DFT results

Calculations on the reaction MoO2Cl2 → MoO2Cl* + Cl* on bare WC(0001), W termination (0.88 nm² surface unit cell) with r2SCAN+rVV10 (remark: not checked against measurements) yield a reaction energy to the adsorbed products relative to the separated reactants (annealed surface) of -5.43 eV. With transition-state theory on r2SCAN+rVV10, we obtain for the reaction C5H7O2* + H2O → Hacac + OH* at a full inhibitor layer of acetylacetone (enol) (bound by Hacac + OH* → C5H7O2* + H2O; 3.3 per nm²) on a-HfO2 slab with 6.7 surface OH per nm² (in-plane cell area 1.19 nm², pressure of the gas 10 Pa) (remark: this method missed its lab check on layers' densities and losses; a lower path may exist; one patch of a glass that a learned potential made; the loss may only thin the layer; the saddle may be that of another motion) a log10 of net reaction events per site per second at 150 °C, disregarding competing reactions of -13.4, a log10 of net reaction events per site per second at 250 °C, disregarding competing reactions of -10.7, a log10 of net reaction events per site per second at 350 °C, disregarding competing reactions of -8.8 and a log10 of net reaction events per site per second at 450 °C, disregarding competing reactions of -7.4. With r2SCAN+rVV10, we obtain for the reaction MoOCl4 → MoOCl3* + Cl* on clean c-TaN(100), distorted (1.54 nm² surface unit cell) (remark: a structure isn't fully relaxed; other bonds change too; the ideal slab's distortion is peculiar to this cell) a Bader charge of the reacting Ta atom at the transition state of 1.94 e, a Bader charge of the reacting N atom at the transition state of -1.78 e, a Bader charge of the reacting Mo atom at the transition state of 1.33 e and a Bader charge of the reacting Cl atom at the transition state of -0.64 e. With ωB97M-V//r2SCAN+rVV10, we obtain for the reaction Ru(acac)(CO)2* + H2 → RuH(CO)2* + Hacac on amorphous Ta2O5 with 4.7 OH per nm², carrying the product of O-H* + Ru(acac)2(CO)2 → O-Ru(acac)(CO)2* + Hacac (1.27 nm² surface unit cell) (remark: not checked against measurements; one patch of a glass that a learned potential made; the precursor's own reaction is doubtful; the reference surface relaxed to a lower form; the slab has a lower form) an E(adsorbed products) − E(separated reactants) of 0.18 eV, an overall reaction energy, separated reactants to separated products of 0.98 eV and an E_des of the gaseous product of 0.80 eV. Calculations on the reaction O-[C3H9Si]* + HfCl4 → O-HfCl3* + [C3H9Si]Cl at a full inhibitor layer of (dimethylamino)trimethylsilane (bound by SiMe3(NMe2) + H* → SiC3H9* + C2H7N; 2.5 per nm²), less one molecule per cell, on hydroxylated α-cristobalite SiO2(101) (4.9 single silanols/nm²) (in-plane cell area 1.63 nm², pressure of the gas 10 Pa) with transition-state theory on optB88-vdW//r2SCAN+rVV10 (remark: not checked against measurements; with estimated vibrations) yield a log10 k_fwd (k_fwd in s⁻¹, adsorbed reactant) at 250 °C of -7.6. With HSE06-D3(BJ)//r2SCAN+rVV10, we obtain for the reaction Ge-H* + Ru(tmm)(CO)3 → Ge-Ru(CO)3(tmm·H)* (Ru(tmm)(CO)3 = tricarbonyl(trimethylenemethane)ruthenium) on Si0.5Ge0.5(100) with OH on the Si end and H on the Ge end of each dimer, placed on alternate sides of the row (1.22 nm² surface unit cell) (remark: not checked against measurements; one random arrangement of the alloy) an E(adsorbed products) − E(separated reactants) of -1.17 eV. Calculations on the reaction CoCp(CO)2 → Co(CO)2* + C5H5* (CoCp(CO)2 = dicarbonyl(cyclopentadienyl)cobalt) at a full inhibitor layer of aniline (bound by aniline → C6H6N* + ½ H2; 5.4 per nm²) on bare Cu(111) slab (in-plane cell area 1.48 nm², pressure of the gas 10 Pa) with transition-state theory on r2SCAN+rVV10 (remark: not checked against measurements; a surface atom is drawn up, over an unknown barrier; from a constrained structure, not a true saddle; its electronic state is in doubt; the final products' energy is unknown; with estimated vibrations) yield a log10 of net reaction events per site per second at 150 °C, disregarding competing reactions of -35.5, a log10 of net reaction events per site per second at 250 °C, disregarding competing reactions of -28.8 and a log10 of net reaction events per site per second at 350 °C, disregarding competing reactions of -24.3. Calculations on SiH2I2 adsorbed on a full inhibitor layer of aniline (bound by aniline → C6H6N* + ½ H2; 2.7 per nm²), less one molecule per cell, on bare W(110) slab (1.48 nm² surface unit cell) with optB88-vdW//r2SCAN+rVV10 (remark: not checked against measurements) yield an E_ads of the molecule (negative = bound) of -3.39 eV. With transition-state theory on optB88-vdW//r2SCAN+rVV10, we obtain for the reaction Mo(cht)(CO)3 → C10H7MoO3* + H* (by C-H scission, on the surface's metal atoms; Mo(cht)(CO)3 = tricarbonyl(cycloheptatriene)molybdenum) at a full inhibitor layer of trimethoxy(propyl)silane (bound by Si(nPr)(OMe)3 → SiC5H13O2* + CH3O*; 1.7 per nm²) on clean TiN(100) (in-plane cell area 1.78 nm², pressure of the gas 10 Pa) (remark: not checked against measurements; an unconfirmed saddle; with estimated vibrations) an Arrhenius activation energy of the reaction from the adsorbed state at 250 °C of 1.92 eV, a log10 k_fwd (k_fwd in s⁻¹, adsorbed reactant) at 250 °C of -5.4, a log10(k_−1/s⁻¹) for the reverse step at 250 °C of 9.3 and a log10 γ (γ = reaction probability per collision) at 250 °C of -15.7. Calculations on the reaction Ge-H* + MoO2Cl2 → Ge-(MoO2Cl2·H)* on germanium (100) surface, 2×1 dimer reconstruction, with one hydrogen atom on each dimer atom (in-plane cell area 1.28 nm², pressure of the gas 10 Pa) with transition-state theory on optB88-vdW//r2SCAN+rVV10 (remark: r2SCAN+rVV10 missed its lab check on sticking probabilities; with estimated vibrations) yield a log10 k_fwd (k_fwd in s⁻¹, adsorbed reactant) at 250 °C of 5.4. Calculations on the reaction Mo(cht)(CO)2* + H2 → Mo(cht)(CO)(H2)* + CO on β-Si3N4(0001) with 6.0 OH and 6.0 NH per nm², carrying the product of Mo(cht)(CO)3 → Mo(cht)(CO)2* + CO (in-plane cell area 1.50 nm², pressure of the gas 10 Pa) with transition-state theory on rev-vdW-DF2//r2SCAN+rVV10 (remark: not checked against measurements; a lower path may exist; the precursor's own reaction is doubtful; the slab has a lower form) yield a log10 of net reaction events per site per second at 150 °C, disregarding competing reactions of -16.5, a log10 of net reaction events per site per second at 250 °C, disregarding competing reactions of -12.8, a log10 of net reaction events per site per second at 350 °C, disregarding competing reactions of -10.3 and a log10 of net reaction events per site per second at 450 °C, disregarding competing reactions of -8.4. With transition-state theory on rev-vdW-DF2//r2SCAN+rVV10, we obtain for GaCl3 adsorbed on a full inhibitor layer of aniline (bound by aniline + OH* → C6H6N* + H2O; 4.5 per nm²), less one molecule per cell, on amorphous Al2O3 with 7.2 OH per nm² (1.11 nm² cell, gas at 10 Pa) (remark: not checked against measurements; it binds more strongly between the inhibitors; one patch of a glass that a learned potential made; rates may be too high at low temperature; the slab has a lower form; with estimated vibrations) a common logarithm of the fraction of sites occupied by the intact molecule at equilibrium at 250 °C, disregarding reactions of -4.3.